Simulation summary

WRuIr2 (Pmm2), +1% uniaxial strain along [001] by PBEsol => longest Ir–neighbour distance in the first coordination sphere 2.830 Å, average strain perpendicular to the loading direction -0.230 %
K2SrH2Br2 (P4/mmm), at 4 GPa by HSE06@PBE => calculated minimum direct band gap 3.881 eV
MgZnO2 (P-4m2), +3.6% shear strain between [110] and [001] by PBEsol => average nearest-neighbor distance 1.967 Å, shortest bond length from Mg to its first coordination sphere 1.962 Å, longest Mg–neighbour distance in the first coordination sphere 1.987 Å
NiAs-type AlP (P63/mmc), +1% biaxial strain in the (0001) plane by PBEsol (remark: without LO-TO splitting) => highest phonon wavenumber at q = 0 (without LO–TO splitting) 442 cm⁻¹